{"compound": "trigonal Zr-Al-Pb-Sn compound Zr10AlPb6Sn", "space_group": "No. 162", "method": "SevenNet-l3i5 (machine-learned potential)", "volume [Å³/atom]": 23.0}
{"compound": "rhombohedral ordered CsCl0.5Br0.5", "space_group": "No. 166", "method": "DFT-PBEsol", "static permittivity": 5.9}
{"compound": "orthorhombic PtCoGeSi", "space_group": "No. 31", "method": "MACE-MPA-0 (machine-learned potential)", "bulk modulus [GPa]": 174}
{"compound": "ferroelectric sodium nitrite", "system": "uniaxial [010] strain of +1.6%, laterally clamped", "method": "CHGNet 0.3.0 (machine-learned potential)", "remark": "doubtful: it relaxed to a cell whose proportions differ from the given one's by over 8%", "energy relative to the unstrained cell [meV/atom]": 0.718, "uniaxial stress, positive in tension [GPa]": 0.948}
{"compound": "trigonal cesium platinum carbide Cs2PtC2", "space_group": "No. 164", "system": "-0.75% biaxial strain parallel to (10-10)", "method": "GLLB-SC", "mean electron mass [m_e]": 0.38}
{"compound": "monoclinic iridium nickel silicide Ir3NiSi4", "space_group": "No. 6", "method": "revPBE", "density of states within about 0.2 eV of the Fermi level [states/eV per atom]": 0.258}
{"compound": "HfMoN2", "space_group": "P-6m2", "system": "-1.5% biaxial strain in the (0001) plane", "method": "DFT-PBEsol", "volume [Å³/atom]": 12.1}
{"compound": "Ni3Cd3Se4", "space_group": "Pm", "method": "DFT-PBEsol", "density [g/cm³]": 7.115, "mean distance to the nearest neighbour [Å]": 2.453, "lattice constant a [Å]": 6.204, "lattice constant b [Å]": 3.837, "lattice constant c [Å]": 8.235, "β of the conventional cell [°]": 99.16}
{"compound": "trigonal HfSiC2", "space_group": "No. 156", "method": "PW91", "remark": "doubtful: it includes the strain energy of another functional's geometry", "energy of formation [eV/atom]": -0.16}
{"compound": "lead monoxide", "system": "isolated sheet, under an in-plane biaxial strain of +1.5%", "method": "r²SCAN+rVV10+SOC", "energy relative to the unstrained cell [meV/atom]": 3.485, "mean in-plane stress, positive in tension [N/m]": 0.932}
{"compound": "gray selenium (Se)", "system": "+0.8% biaxial strain parallel to (0001)", "method": "HSE06@PBE", "theoretical band gap [eV]": 1.09, "experimental value": "unstrained Se (P3121): band gap = 1.8 eV (298 K)"}
{"compound": "rock-salt cerium monoxide", "system": "-1.5% biaxial (111) strain at constant perpendicular cell length", "method": "DFT-PBEsol", "remark": "without LO-TO splitting", "top optical phonon [cm-1]": 399}